Computed values

PBEsol gives tetragonal BaNiZnAl2 (#107) an E_f of -0.24 eV atom⁻¹. PBEsol predicts that monoclinic Ag4SiGeTe6 (#8) has a shear modulus (VRH average) of 13.97 GPa, a Hill Young's modulus EH of 38.27 GPa, a largest normal-mode wavenumber at the simulation cell's Brillouin-zone center of 345.8 cm-1, a ΔH_mix relative to Ag2GeTe3 (Imm2) and Ag2SiTe3 (Imm2) of -1.345 meV atom⁻¹, an isotropic Poisson ratio (VRH) of 0.370 and an aggregate compressional wave velocity VP of 3.358 km/s. LAK predicts that tetragonal lead titanate (-3.6% uniaxial strain along [100]) has a strain energy of 7.541 meV atom⁻¹ and an axial stress under uniaxial loading (tensile positive) of -4.664 GPa. r2SCAN predicts that InGaSTe2 (Cc) (-1.5% biaxial strain in the (001) plane, other dimensions held) has a min. optical phonon freq. at Γ (imag. as negative) of 39.78 cm-1, an average high-frequency dielectric constant of 7.479 and a direction-averaged n(0) of 2.735.